First-principles data

[Stillinger-Weber (force field)] tetragonal ordered ZnS0.5Se0.5 [No. 115], +0.75% isotropic strain within the (110) plane: strain energy = 0.911 meV per atom, mean biaxial stress (tension positive) = 0.904 GPa